Calculated properties

When Ga3InZn (I4mm) is calculated with DFT (r2SCAN), the plasma frequency is 7.70 eV, the rms Fermi velocity is 12.0 ×10⁵ m/s, the resistivity times mean free path is 10.5 ×10⁻¹⁶ Ω m², the lowest plasma frequency is 5.92 eV, the highest plasma frequency is 8.44 eV and the resistivity times mean free path along best axis is 8.93 ×10⁻¹⁶ Ω m².
We ran DFT (r2SCAN) on B6CrTi2 (P6/mmm) and found that its plasma frequency is 3.26 eV, its rms Fermi velocity is 4.29 ×10⁵ m/s, its resistivity times mean free path is 21.6 ×10⁻¹⁶ Ω m², its lowest plasma frequency is 3.20 eV, its highest plasma frequency is 3.36 eV and its resistivity times mean free path along best axis is 20.4 ×10⁻¹⁶ Ω m².